Compound  Symmetry  Case  Functional  Remark  Result  experiment
SiO₂ (silica)  No. 152  at 9 GPa  MACE-MPA-0 (machine-learned potential)  -  enthalpy relative to the rutile phase 35.76 meV atom⁻¹  -
GeHfO₄  No. 65  -  PBEsol  -  enthalpy of formation -2.56 eV/atom  -
MgCl₂ (magnesium chloride)  No. 122  -  PBE  -  calculated smallest direct gap 5.463 eV  MgCl2 (R-3m): band gap = 9.2 eV
Cu₆TaNbTe₈  No. 111  -  PET-OMAD-S (machine-learned potential)  -  V/N 25.3 Å^3/atom  -
CoCu  No. 166  -  MEAM (force field)  -  Debye temperature from elastic constants 408.8 K  -
TaW  Amm2  -  PBE  -  lattice constant a 4.627 Å; cell parameter along the b axis 3.227 Å; unit-cell parameter c 13.72 Å; D_calc 17.75 g cm⁻³; ⟨d_NN⟩ 2.761 Å; shortest W nearest-neighbor distance 2.735 Å  -
AlYO3  P3m1  at 6 GPa  PBEsol  without LO-TO splitting  highest optical phonon frequency at Γ 719 cm^-1  -
Na2H2OS  Pm  -  PBEsol  -  calculated smallest direct gap 3.094 eV  -
Fe₇Co₄Ni₃  No. 6  applied [001]–[010] shear of +2.25%  PBE  -  magnetic moment per atom 1.87 μ_B/atom  -
HfPbGeSiO₈  No. 2  -  PBE  -  electron effective mass 0.35 m₀  -
TlI (thallium(I) iodide)  -  two-dimensional crystal, biaxial strain ε_∥ = +1%  PBE  -  electron effective mass 0.30 m₀  -
LuCN  No. 12  -  r2SCAN  -  average distance from the Lu site to its 4 nearest neighbors 2.291 Å  -
La₂ZnTiO₆ (lanthanum zinc titanate)  No. 148  -  r2SCAN  doubtful  harmonic average of the effective mass of holes over crystal directions 0.985 m₀  -
ZrTi₅  No. 187  -  PBEsol  -  electronic DOS in a window of about ±0.2 eV centered on the Fermi energy 1.013 states/eV per atom  -
In₅Al₃N₈  No. 12  -  LDA  -  calculated smallest direct gap 1.259 eV  -
rhombohedral antimony  No. 166  -  PBEsol+D3  -  calculated band gap 0.00 eV  Sb (amorphous): band gap = 0.1 eV